Simulation summary

Crystal	Space group	Functional	Result
Sr2RhCu3Sb4	P-4m2	r2SCAN	L* 71; CIELAB a* 7; b* 1; C*ab 7
Na2LaBiTe4	P2/m	r2SCAN+rVV10	DOS effective mass md* of the conduction band 0.34 m0; effective conduction band density of states (300 K) 5e+18 cm⁻³; gap to the next-higher conduction band 0.81 eV; hole effective mass 0.59 m0; mdh* 0.81 m0; Nv at 300 K 1.8e+19 cm⁻³
LaSc2Ni9	P6_3/mmc	r2SCAN	electric field gradient Vzz at La 4.40 ×10²¹ V/m²; electric field gradient asymmetry η at the lanthanum nucleus 0.00; modulus of the lanthanum nuclear quadrupole coupling e²Qq/h 21.9 MHz; maximum lanthanum nuclear quadrupole resonance (NQR) frequency 4.69 MHz; electric field gradient Vzz at Sc 0.75 ×10²¹ V/m²; electric field gradient asymmetry η at the scandium nucleus 0.00
NiCuP	F-43m	r2SCAN	R at λ = 450 nm 30 %; R at λ = 550 nm 33 %; R at λ = 633 nm 52 %; R at λ = 650 nm 58 %
Gd2UO6	Immm	HSE06	theoretical VBM–CBM gap 3.04 eV
SrCaMnTiO6	P2_1	r2SCAN+U	electric field gradient Vzz at Sr -3.35 ×10²¹ V/m²; electric field gradient asymmetry η at the strontium nucleus 0.59; modulus of the strontium nuclear quadrupole coupling e²Qq/h 24.7 MHz; maximum strontium nuclear quadrupole resonance (NQR) frequency 4.00 MHz; electric field gradient Vzz at Ca -1.47 ×10²¹ V/m²; electric field gradient asymmetry η at the calcium nucleus 0.60
half-Heusler TiCoAs	F-43m	r2SCAN	DOS effective mass md* of the conduction band 5.6 m0; effective conduction band density of states (300 K) 3.3e+20 cm⁻³; gap to the next-higher conduction band 0.20 eV; hole effective mass 1.2 m0; mdh* 5.8 m0; Nv at 300 K 3.5e+20 cm⁻³
YPd4As2	Cmmm	r2SCAN	mean Bader effective charge QB of Y 1.85 e; mean Bader effective charge QB of Pd -0.33 e; mean Bader effective charge QB of As -0.26 e
BiTi8O7	Cmmm	r2SCAN	net magnetization 0.06 μ_B/atom
CsK2LaCl6	R3	r2SCAN+rVV10 shifted to the HSE06 gap	RI (long-wavelength limit) 1.56; high-frequency dielectric constant ε∞ 2.44; 589 nm refractive index 1.58; Δn (long-wavelength limit) 0.004; optical anisotropy Δn (589 nm) 0.004; Abbe number Vd 49
La2CoPdO6	P2_1/c	r2SCAN+U	Néel temperature 32 K; mean-field ordering temperature 46 K; Weiss temperature -46 K; energy width of the spin-wave spectrum 8.6 meV; fastest spin-wave speed 5.9 km/s; lowest spin-wave speed c_min 4.3 km/s
YTa2Si2	I4/mmm	r2SCAN	Im ε_inter at ħω = 0.5 eV 26; Im ε_inter at ħω = 0.75 eV 19; Im ε_inter at ħω = 1 eV 16; Im ε_inter at ħω = 1.25 eV 19; Im ε_inter at ħω = 1.5 eV 22; Im ε_inter at ħω = 2 eV 23
YBiS3	P21/m	r2SCAN shifted to the HSE06 gap + spin-orbit coupling	RI at 589 nm (16° from the c axis) 2.92; refractive index at 589 nm in a direction 16° from the a axis 3.34; b-axis refractive index at 589 nm 3.49
K2CaP2O6	C2/m	r2SCAN shifted to the HSE06 gap	RI at 589 nm (13° from the c axis) 1.65; b-axis refractive index at 589 nm 1.65; refractive index at 589 nm in a direction 20° from the a axis 1.66
La3NiZn	C2/m	r2SCAN	L* 84; CIELAB a* -2; b* 1; C*ab 2
Ni8Pt2Sb	C2/m	r2SCAN	mean Bader effective charge QB of Ni 0.10 e; mean Bader effective charge QB of Pt -0.55 e; mean Bader effective charge QB of Sb 0.32 e